* Sc4GeSe3 (P2/c): DFT-r2SCAN (remark: 100% if the elements aren't told apart) largest {hkl} Wulff area fraction 66 %
* Fe5Ni6Si (C2/m): DFT-r2SCAN (remark: 64% if the elements aren't told apart) largest {hkl} Wulff area fraction 30 %
* BiPr2Te (I41/amd): r²SCAN+rVV10 (remark: 97% if the elements aren't told apart) largest {hkl} Wulff area fraction 64 %
* ZrSc4N5 (Immm): DFT-r2SCAN (remark: 100% if the elements aren't told apart) largest {hkl} Wulff area fraction 67 %